First-principles data

At the PBEsol level, monoclinic Zr3Ti2TaN6(010) surface (space group C2/m, No. 12) (14.0 Å film) shows a calculated VBM–CBM gap of 0.00 eV. Measurements on S (amorphous, glassy) find a bulk modulus of 7.9 GPa (273 K). At the LDA level, trigonal S (space group P3221, No. 154) (remark: doubtful: it relaxed to a cell whose proportions differ from the given one's by over 8%) shows an incompressibility of 26 GPa.